Crystal & Symmetry & System & Theory & Result \\
\hline
A15 Nb3Al & - & -3% biaxial strain in the (001) plane, other dimensions held & PBEsol & mean distance to the nearest neighbour 2.560 Å; shortest distance from Nb to its first shell of neighbours 2.435 Å; longest distance from Nb to its first shell of neighbours 3.138 Å \\
LuGaAl2O6 & R3 & - & r²SCAN & calculated smallest direct gap 5.210 eV \\
NbHf3Se2Te6 & P3m1 & - & rev-vdW-DF2 & density 7.659 g/cm³; mean distance to the nearest neighbour 2.807 Å; lattice constant a 3.782 Å; lattice constant c 27.16 Å; mean distance from the Nb site to its 6 nearest neighbours 2.754 Å \\
CsKO & F-43m & +1.6% biaxial strain in the (111) plane & MACE-MPA-0 (machine-learned potential) & volume 27.3 Å³ per atom \\